Relaxed structures from a DFT study of the reaction Mo(acac)3* → Mo(acac)2* + acac* on Mo(110) precovered with 1.1 acac per nm²

They can include metastable forms and reference structures, such as a clean host or a free molecule. Learned potentials proposed many of the starting structures, and made any amorphous part.

A slab (C10H14Mo100O4), relaxed in rev-vdW-DF2 with the first 50 atoms held:
128
Lattice="13.6343 0 0 -4.5448 12.8545 0 0 0 27.5" pbc="T T F"
Mo 0 0 6
Mo 2.727 0 6
Mo 5.454 0 6
Mo 8.181 0 6
Mo 10.907 0 6
Mo -0.909 2.571 6
Mo 1.818 2.571 6
Mo 4.545 2.571 6
Mo 7.272 2.571 6
Mo 9.998 2.571 6
Mo -1.818 5.142 6
Mo 0.909 5.142 6
Mo 3.636 5.142 6
Mo 6.363 5.142 6
Mo 9.089 5.142 6
Mo -2.727 7.713 6
Mo 0 7.713 6
Mo 2.727 7.713 6
Mo 5.454 7.713 6
Mo 8.181 7.713 6
Mo -3.636 10.284 6
Mo -0.909 10.284 6
Mo 1.818 10.284 6
Mo 4.545 10.284 6
Mo 7.272 10.284 6
Mo 0.909 1.286 8.226
Mo 3.636 1.286 8.226
Mo 6.363 1.286 8.226
Mo 9.089 1.286 8.226
Mo 11.816 1.286 8.226
Mo 0 3.856 8.226
Mo 2.727 3.856 8.226
Mo 5.454 3.856 8.226
Mo 8.181 3.856 8.226
Mo 10.907 3.856 8.226
Mo -0.909 6.427 8.226
Mo 1.818 6.427 8.226
Mo 4.545 6.427 8.226
Mo 7.272 6.427 8.226
Mo 9.999 6.427 8.226
Mo -1.818 8.998 8.226
Mo 0.909 8.998 8.226
Mo 3.636 8.998 8.226
Mo 6.363 8.998 8.226
Mo 9.089 8.998 8.226
Mo -2.727 11.569 8.226
Mo 0 11.569 8.226
Mo 2.727 11.569 8.226
Mo 5.454 11.569 8.226
Mo 8.181 11.569 8.226
Mo 2.725 0.011 10.428
Mo 8.19 0.012 10.439
Mo 1.827 2.579 10.439
Mo 4.544 2.582 10.44
Mo 3.642 5.14 10.449
Mo 6.368 5.144 10.45
Mo 11.811 5.148 10.443
Mo 0.002 7.704 10.419
Mo 2.711 7.702 10.432
Mo 5.451 7.717 10.45
Mo 8.171 7.702 10.431
Mo 7.245 10.256 10.444
Mo 10.914 0.001 10.457
Mo 7.276 2.572 10.459
Mo 10.015 2.562 10.461
Mo 12.722 2.563 10.477
Mo 0.898 5.136 10.459
Mo 9.093 5.146 10.454
Mo -2.731 7.727 10.464
Mo -0.899 10.275 10.505
Mo 1.818 10.29 10.519
Mo 4.519 10.309 10.492
Mo 9.984 10.291 10.479
Mo 0.906 12.848 10.459
Mo 9.081 12.853 10.483
Mo 0.949 1.319 12.608
Mo 3.635 1.311 12.568
Mo 9.112 1.27 12.574
Mo 6.365 1.36 12.561
Mo -0.017 3.916 12.56
Mo 2.744 3.862 12.577
Mo 5.462 3.886 12.605
Mo 8.183 3.872 12.587
Mo 10.909 3.879 12.595
Mo 1.82 6.429 12.563
Mo 4.545 6.394 12.578
Mo 9.991 6.405 12.578
Mo -0.914 6.471 12.581
Mo 7.285 6.451 12.577
Mo -1.786 8.937 12.601
Mo 3.608 8.864 12.64
Mo 6.356 8.965 12.588
Mo 9.063 9.033 12.635
Mo 11.824 1.319 12.709
Mo 5.375 11.548 12.651
Mo -2.689 11.634 12.667
Mo 8.117 11.569 12.676
Mo -0.026 11.688 12.664
Mo 0.979 8.994 12.75
Mo 2.712 11.701 12.752
O -3.119 9.897 14.043
O 4.957 9.96 14.054
O -0.42 1.292 14.317
O 1.197 11.466 14.313
C 9.248 10.407 14.534
C 3.644 10.59 14.487
C 9.385 11.877 14.458
C 2.551 9.511 14.562
C 8.29 12.835 14.646
C 1.183 10.086 14.673
H -3.215 12.272 14.716
H 2.75 8.698 15.283
H 8.875 8.576 15.612
H 11.133 0.694 15.747
H 4.644 12.071 15.72
C 8.771 9.662 15.759
H -0.672 10.197 15.76
C 3.876 11.29 15.81
C 0.348 9.809 15.897
H 7.709 9.868 15.948
C 7.388 12.8 15.854
H 6.924 11.816 15.984
H 0.282 8.727 16.08
H 2.941 11.773 16.13
H 9.359 9.956 16.647
H 4.182 10.562 16.584
H 12.514 0.186 16.763
H 0.79 10.289 16.79
